Computed values

formula; space group; system; theory; remark; result
amorphous Al3O3N network; -; one N2 molecule; r2SCAN+rVV10; "not checked against measurements; a learned potential made the glass; for the intact gas, which may also react with the glass"; "solution energy at the lowest site (from the free gas, negative if bound, median over 5 cells) 1.76 eV; solution energy at the lowest site with zero-point energy (from the free gas, negative if bound, median over 5 cells) 1.82 eV"
Mo(110)-(2×1) with 0.5 ML of O in threefold hollow sites; -; "surface Mo atom (bonded to O and 10 Mo, and to N of the adsorbate; 1.0 Å below the adsorbate-free surface's top heavy atom) beside reacted Hf(NEt2)4 (split into C12H30HfN3 (on O) and C4H10N (on Mo)), adsorbate coverage of 0.55 per nm²"; r2SCAN ΔSCF on r2SCAN+rVV10 geometries; "its lab check passed, but had no case like this; other products may be lower"; "core-level Mo 3d5/2 binding energy (from the Fermi level, calibrated to one measured line) 228.16 eV; core-level Mo 3d5/2 binding-energy shift (relative to the substrate's own line) 0.27 eV; initial-state part of the Mo 3d5/2 shift (relative to the substrate's own line) 0.36 eV; final-state (screening) part of the Mo 3d5/2 shift (relative to the substrate's own line) -0.09 eV"
elemental silicon; -; Co_i, charge 0, spin 1/2, about D3d symmetry, nucleus: Co with 6 Si at 2.33 Å, part of the defect and with the most spin; HSE06 hybrid DFT; "transition-metal guests' couplings missed their lab check; not HSE06's ground state; the orbital term is left out, and may be large"; "isotropic ⁵⁹Co hyperfine coupling a 105 MHz; axial ⁵⁹Co hyperfine coupling b (A∥ = a + 2b) 131 MHz"
substitutional Sb_Si near the interface of SiO2 on a Si3N4 substrate; -; a-SiO2 side, 1.3 Å from interface 2, local coordination 1 N + 3 O; r2SCAN meta-GGA; "one site in one model; one charge is only metastable; the same calculation in HSE06 missed its lab check"; transition level above valence band of amorphous Si3N4 (+1/0) -0.42 eV
elementary step CH2CHCHCH* + O* → CH2CHCCH* + OH* on Rh(100); -; -; harmonic transition-state theory on RPBE//rev-vdW-DF2; -; "log10 of the forward rate constant in s⁻¹ (200 °C, per site at unit coverages) 0.5; log10 of the forward rate constant in s⁻¹ (300 °C, per site at unit coverages) 2.6; log10 of the forward rate constant in s⁻¹ (400 °C, per site at unit coverages) 4.2; log10 of the backward rate constant in s⁻¹ (300 °C, per site at unit coverages) -0.8"
aluminium nitride; -; Hf_Al–Li_Al complex, charge +1, spin 1, about Cs symmetry, nucleus: Al with 4 N at 1.87 to 1.89 Å, 1.89 Å from the atom with the most spin, mean of 2 alike, the higher in isotropic coupling's size of 2 such; HSE06 hybrid DFT; the isotropic part lacks core polarization; "principal ²⁷Al hyperfine value (smallest in size) -13.1 MHz; principal ²⁷Al hyperfine value (middle in size) -14.6 MHz; principal ²⁷Al hyperfine value (largest in size) -15.0 MHz"
Ta3N5; Cmcm; interstitial Pd; HSE06 hybrid DFT; "a lower state may be missing; less sure for a partly filled d or f shell; a charge may not be stable; this method missed its lab check"; "transition level above valence band (+2/+1) 1.33 eV; transition level below conduction band (+2/+1) 0.94 eV; transition level above valence band (+1/0) 1.38 eV; transition level below conduction band (+1/0) 0.89 eV"
LiNbO3-type lithium metatantalate; -; Ni_Li; HSE06 hybrid DFT; -; "distance from the Ni atom to its nearest neighbour, O (charge +3) 1.85 Å; displacement of the Ni atom from the lattice site (charge +3) 0.36 Å; distance from the Ni atom to its nearest neighbour, O (charge +2) 1.89 Å; displacement of the Ni atom from the lattice site (charge +2) 0.30 Å; distance from the Ni atom to its nearest neighbour, O (charge +1) 2.06 Å; displacement of the Ni atom from the lattice site (charge +1) 0.20 Å"
nitrogen outdiffusion at the ruthenium (10-10) surface; -; adsorbate density 10.1 N nm⁻² (7/cell), subsurface-to-surface path of the weakest-bound atom between its lowest-energy sites, initial depth up to 2.15 Å, remaining adsorbates on the surface; BEEF-vdW + harmonic transition-state theory on rescaled rev-vdW-DF2 geometries and vibrations; "not checked against measurements; metastable, as a structure with another adatom moved lies lower; the saddle leads to a state with another adatom moved"; "log10 of the rate constant in s⁻¹ (200 °C) 9.8; log10 of the rate constant in s⁻¹ (300 °C) 10.4; log10 of the rate constant in s⁻¹ (400 °C) 10.8"
ZnTe (space group F-43m) doped with 5.6×10²⁰ cm⁻³ Al occupying 3.12% of the Zn sublattice; -; ordered neutral dopants, r2SCAN+rVV10 lattice parameters of the pristine host, spin-orbit coupling neglected; r2SCAN meta-GGA; "not checked against measurements; the sampled k-points may miss some valleys"; Fermi level above the conduction band edge 0.573 eV
hydroxylated (101) face of α-cristobalite SiO2 with 4.9 OH nm⁻² present as single silanols; -; gain peak (mostly the umbrella of CH3 bonded to Mo) in the infrared difference spectrum (after less before, reacting groups only, field normal to the surface, 20 cm-1 line width) of the step O-MoCl4* + AlMe3 → O-MoMeCl3* + AlMe2Cl (earlier: MoCl5 binds at O-H and loses Cl as HCl), computational cell 1.6 nm² in area; r2SCAN+rVV10; "such values missed their lab check in r2SCAN+rVV10; the product may have lower forms"; harmonic wavenumber 1182 cm-1
hexagonal lanthanum sesquioxide; -; Zr_La–H_i complex, charge +1, spin 1/2, about C1 symmetry, nucleus: Zr with 5 O at 2.05 to 2.22 Å and 1 H at 2.42 Å, part of the defect, 2.42 Å from the atom with the most spin; HSE06 hybrid DFT; "hardly checked against measurements for such a metal; this charge is never the stable one; much of the isotropic part may be the PAW potential's error; the isotropic part is numerically unsure by about 3 MHz; the orbital term is left out, and may be large; the isotropic part lacks core polarization"; "principal ⁹¹Zr hyperfine value (smallest in size) -166 MHz; principal ⁹¹Zr hyperfine value (middle in size) -174 MHz; principal ⁹¹Zr hyperfine value (largest in size) -229 MHz"
ZrSSe (Se-Zr-S from the bottom) on SnSe2 bilayer with the SnSe2 layer on AbC and the ZrSSe layer on CbA sites; -; site order bottom to top, uppercase = anion, coherently strained layers; r2SCAN+rVV10; not checked against measurements; "energy relative to AbC AcB stacking 65.98 meV per unit cell; interlayer spacing between the facing atomic planes 3.752 Å; electrostatic potential step (vacuum above minus below) 4.9 mV"
otherwise H-covered Ge(001)-2×1; -; "reaction GeCl3* + H* → GeCl2* + HCl(g) (elimination from an adsorbed fragment; the group's Cl leaves with the other site's H) at neighbouring atoms of two dimers in one row (Ge-GeCl3 and Ge-H), 2.56 nm² cell"; rev-vdW-DF2//r2SCAN+rVV10; not checked against measurements; reaction energy (to the separated products, at the best site found) 1.13 eV
SiBCN (amorphous, 8 at% H, model formula Si28B24N54C8H10); -; reaction Si-N + CH3OH → Si-OCH3 + H-N of one molecule with one Si-N bond, one representative bond, d(Si–N) = 1.78 Å, forming ∠Si–N–Si = 111° and 122°, attacked Si bound to 4 N, leaving N to 3 Si; PBE0-D3(BJ) on r2SCAN+rVV10 geometries; "barely checked against measurements; the glass is a bond-switching model; other bonds change too; this glass's gap and easiest reactions may be those of defects; probably about 0.2 eV too low, to judge by coupled cluster on molecules"; "transition-state energy (relative to the free gas and the empty glass) 2.12 eV; activation barrier (from the molecule's lowest state beside the bond) 0.93 eV"
NH3-assisted hydrolysis of the Si–O bond in the SiO2 cluster model Si(OSiH3)3-OSiH3 in aqueous solution; -; 3 additional explicit water molecules, 1 M etchant, associative mechanism; r2SCAN-D4/SMD//B3LYP-D4; "this method missed its lab check; the change with temperature is unreliable"; log10 of the Eyring rate per bond in s⁻¹ (80 °C, 1 mol/L of etchant) 1.0
gas-phase dissociative electron attachment e⁻ + AlCl2(hmds) → AlCl(hmds) + Cl⁻; -; hmds: bis(trimethylsilyl)amido; PBE0-D3(BJ)//ωB97X-D3(BJ); not checked against measurements; thermochemical threshold energy at 0 K 1.53 eV
monoclinic hafnium(IV) oxide; No. 14; In_Hf–Nb_Hf complex, charge -1, spin 1/2, about C1 symmetry, nucleus: Nb with 7 O at 1.94 to 2.27 Å, part of the defect and with the most spin; r2SCAN on HSE06 geometries; "transition-metal guests' couplings missed their lab check; much of the isotropic part may be the PAW potential's error; the PAW potential put a test molecule's isotropic part far off; the orbital term is left out, and may be large; in a test radical the isotropic part was over 25% off the all-electron value"; isotropic ⁹³Nb hyperfine coupling a -270 MHz
reaction Al(C2H5)2(EtCp)* → Al(C2H5)2* + (EtCp)* on Al-terminated NiAl(100); -; -; harmonic transition-state theory on optB88-vdW//rev-vdW-DF2; "the same calculation in rev-vdW-DF2 missed its lab check on barriers; an adsorbate's ring lies on the surface, and has nearly left its metal"; "log10 of the forward rate constant in s⁻¹ (200 °C) 6.3; log10 of the forward rate constant in s⁻¹ (300 °C) 7.6; log10 of the forward rate constant in s⁻¹ (400 °C) 8.5"
cubic OsAl; No. 221; Ga_Os, rich limits from the elemental reference phases or the onset of spontaneous vacancy formation, neglecting secondary compound phases; r2SCAN meta-GGA; not checked against measurements; "solution energy (Os-rich, Ga from bulk Ga) 0.37 eV; solution energy (Al-rich, Ga from bulk Ga) -0.51 eV"
wurtzite beryllium monoxide; No. 186; diffusion of interstitial nitrogen, path: the lowest for long-range travel, charge -1; HSE06 hybrid DFT; not checked against measurements; "migration barrier 1.88 eV; migration volume (positive if pressure raises the barrier) -0.1 Å³; slope of the migration barrier with tensile biaxial strain in the (001) plane -124 meV/%; slope of the migration barrier with tensile strain under uniaxial stress along [100] (minimum over orientations) -111 meV/%; slope of the migration barrier with tensile strain under uniaxial stress along [100] (maximum over orientations) 83 meV/%"
the reaction Al(N(CH3)2)3* → Al(N(CH3)2)2* + N(CH3)2* on Al-terminated θ-CuAl2(001) precovered with 2.2 dmap per nm²; -; 1.83 nm² cell, dmap: 1-dimethylamino-2-propoxide; rev-vdW-DF2; "the surface itself rearranges; the layer rearranges into a higher form than its reference, and a lower one may exist"; "Al-N distance in the transition state (breaking bond) 3.11 Å; magnitude of the transition state's imaginary frequency (rigid slab) 70 cm-1; net Bader charge on the adsorbate in the transition state -1.32 e; zero-point correction to the forward barrier -0.03 eV"
insertion reaction NbCl5 + SiHCl → Nb(SiHCl2)Cl4 in the gas phase; -; -; PBE0-D3(BJ)//ωB97X-D3(BJ); "the same calculation in ωB97M-V missed its lab check on transition metals' reaction enthalpies; an atom bridges the metal and another atom in the product"; reaction enthalpy at 298 K -205.6 kJ/mol
cubic ordered Ga0.875Al0.125As; No. 216; Au_Ga, alloy with ordered site occupancy, 4a crystallographic site with 4 adjacent arsenic atoms, 2.46 Å away on average; DD-RSH-CAM; may be too deep; emission width at 300 K (hole capture at charge -2) 0.19 eV